Simulation summary

Neutral interstitial B in C15 Zn2Hf (Fd-3m) (24-atom cell, Zn-rich) was studied in MACE-MPA-0 (machine-learned potential), where its E_form equals 1.5 eV.
Within SevenNet-l3i5 (machine-learned potential), a neutral O vacancy (next to 1 Hf and 1 Zr) in HfZr3O8 (I-42m) (24-atom cell, from the pure elements) is found to have an E_form of 6.0 eV.
A neutral Te vacancy (site 1 of 4) in ordered W0.25Mo0.75Te2 (Imm2) (24-atom cell, from the pure elements) was studied in PET-OMat-S (machine-learned potential) (remark: doubtful: it includes the strain energy of another functional's geometry), where its E_form equals 2.7 eV.
A neutral Sc vacancy (site 3 of 3) in YSc3O6 (R3) (40-atom cell, from the pure elements) was studied in PET-OMat-S (machine-learned potential), where its E_form equals 12.8 eV.
Within PBEsol, a neutral Zr vacancy (4-fold site) in TiZr2HfO8 (I-4) (24-atom cell, from the pure elements) is found to have an E_form of 16.8 eV.
A neutral Li vacancy in LiNbSO (Pmm2) (32-atom cell, from the pure elements) was studied in PET-MAD-S 1.6 (machine-learned potential), where its E_form equals 1.5 eV.
A neutral Pt vacancy in vacancy-ordered double perovskite PtRb2Br6 (36-atom cell, from the pure elements) was studied in PBE, where its E_form equals 5.3 eV.
Within PET-OMat-S (machine-learned potential), neutral Ir on the Al site in Al2CoIr (P4/mmm) (32-atom cell, from the pure elements) is found to have an E_form of 2.6 eV.
A neutral Sc vacancy in AuScGe (P6_3mc) (36-atom cell, from the pure elements) was studied in LDA (remark: doubtful: it includes the strain energy of another functional's geometry), where its E_form equals 2.9 eV.
Neutral interstitial H in RuB2-type OsB2 (24-atom cell, B-rich) was studied in LDA (remark: doubtful: it includes the strain energy of another functional's geometry), where its E_form equals 1.2 eV.
Neutral interstitial H in IrMo (R-3m) (32-atom cell, Ir-rich) was studied in r2SCAN+SOC (remark: doubtful: it includes the strain energy of another functional's geometry), where its E_form equals 0.6 eV.
A neutral Nb vacancy (site 2 of 2) in VWNb2O8 (Cmm2) (24-atom cell, from the pure elements) was studied in optB88-vdW (remark: not the ground state; doubtful: it includes the strain energy of another functional's geometry), where its E_form equals 4.0 eV.
A neutral O interstitial in RuO2 (P42/mnm) (24-atom cell, Ru-rich) was studied in PBE (remark: doubtful: it includes the strain energy of another functional's geometry), where its E_form equals 5.0 eV.
Within LAK, neutral interstitial In in ordered InAs0.5Sb0.5 (P3m1) (36-atom cell, from the pure elements) (remark: doubtful: it includes the strain energy of another functional's geometry) is found to have an E_form of 2.2 eV.
A neutral O vacancy (site 1 of 4) in ordered Ge0.25Si0.75O2 (C2) (24-atom cell, from the pure elements) was studied in r2SCAN (remark: doubtful), where its E_form equals 5.5 eV.
A neutral Te vacancy (next to 1 Mo and 2 Re) in MoReS2Te2 (Imm2) (24-atom cell, from the pure elements) was studied in LAK (remark: doubtful: it includes the strain energy of another functional's geometry), where its E_form equals 1.5 eV.
Within r2SCAN, a neutral S vacancy (site 4 of 6) in Zn5MgS6 (Cm) (36-atom cell, from the pure elements) is found to have an E_form of 4.2 eV.
Within LDA, neutral Ag on the Y site in AgYMg (P31m) (27-atom cell, from the pure elements) (remark: doubtful: it includes the strain energy of another functional's geometry) is found to have an E_form of 1.5 eV.
Neutral P on the Ga site (next to 1 As and 3 P) in Ga3In2P2As3 (Cm) (30-atom cell, from the pure elements) was studied in PBEsol (remark: doubtful), where its E_form equals 2.3 eV.
A neutral C vacancy in Zr2HfCN2 (P3m1) (24-atom cell, from the pure elements) was studied in r2SCAN, where its E_form equals 2.2 eV.
Within PET-OMat-S (machine-learned potential), neutral interstitial Sb in pyrite-type PtSb2 (48-atom cell, Sb-rich) is found to have an E_form of 3.4 eV.
Within PET-OMat-S (machine-learned potential), a neutral As vacancy (site 1 of 4) in Ga3PAs2 (P3m1) (36-atom cell, from the pure elements) is found to have an E_form of 2.8 eV.
Neutral interstitial Au in fcc Au (27-atom cell, from the pure elements) was studied in EAM (force field), where its E_form equals 4.1 eV.
Within LDA, a neutral Se vacancy (site 1 of 4) in MoSeTe (P3m1) (36-atom cell, from the pure elements) (remark: doubtful: it includes the strain energy of another functional's geometry) is found to have an E_form of 3.4 eV.